{"formula": "V5Ru6Ge", "sg": "P2/m", "xc": "r²SCAN", "net moment [μB/atom]": 0.00}
{"formula": "Zr4N", "sg": "Cmce", "xc": "a learned potential, on slabs that it relaxed and DFT didn't", "mean surface energy of the equilibrium shape, from slabs that a learned potential relaxed and DFT didn't [J/m²]": 2.18, "share of the equilibrium shape on its main form of face, from slabs that a learned potential relaxed and DFT didn't [%]": 32.4, "flatness of the equilibrium shape, from slabs that a learned potential relaxed and DFT didn't": 1.07, "elongation of the equilibrium shape, from slabs that a learned potential relaxed and DFT didn't": 1.04, "sphericity of the equilibrium shape, from slabs that a learned potential relaxed and DFT didn't": 0.97}
{"formula": "Li2Sn2S3", "sg": "#12", "xc": "r2SCAN+rVV10", "density [g/cm³]": 3.37, "energy above competing phases [meV/atom]": 98, "cohesive energy [eV/atom]": 3.60}
{"formula": "zinc-blende GaSb", "sg": "F-43m", "xc": "r²SCAN", "density [g/cm³]": 5.52, "energy above competing phases [meV/atom]": -235, "cohesive energy [eV/atom]": 2.93, "observed": "density = 5610 kg/m³, or 5.61 g/cm³ (zincblende, 298 K), cohesive energy = 139 kcal/mol (four-coordinate structure)"}
{"formula": "MgZr3C2", "sg": "#194", "case": "(0001) face", "xc": "r²SCAN", "adsorption energy of F by r2SCAN [eV]": -3.278}
{"formula": "Pd4PbGeAs2", "sg": "Pm", "xc": "r2SCAN+rVV10", "density [g/cm³]": 9.99, "energy above competing phases [meV/atom]": 108, "cohesive energy [eV/atom]": 4.19, "states at Fermi level [per eV per atom]": 0.42}
{"formula": "Ag2Al2Te3Se", "sg": "#5", "case": "(110) face", "xc": "HSE06, as a correction to r2SCAN+rVV10", "ionisation energy by HSE06 [eV]": 5.78, "electron affinity by HSE06 at the most stable face [eV]": 3.71}
{"formula": "PrZnSbO", "sg": "#129", "xc": "the study of doping limits (r2SCAN+rVV10, against HSE06's band edges)", "n-type doping limit below the conduction-band bottom [eV]": 0.19, "p-type doping limit above the valence-band top [eV]": -1.14, "lower doping limit [eV]": -1.14}
{"formula": "AgBi", "sg": "Pmma", "xc": "r2SCAN+rVV10", "density [g/cm³]": 10.81, "energy above competing phases [meV/atom]": 102, "cohesive energy [eV/atom]": 2.74, "states at Fermi level [per eV per atom]": 0.38}
{"formula": "Gd5Te7", "sg": "#12", "xc": "r²SCAN", "energy of formation [eV/atom]": -1.63}
{"formula": "Ba3ScSb3", "sg": "#161", "xc": "r2SCAN+rVV10", "shear modulus [GPa]": 20, "Young's modulus [GPa]": 51}
{"formula": "AlPO4", "sg": "I-4", "xc": "HSE06", "theoretical band gap [eV]": 7.81, "observed": "AlPO4 (phase not stated): optical gap = 8.1 eV"}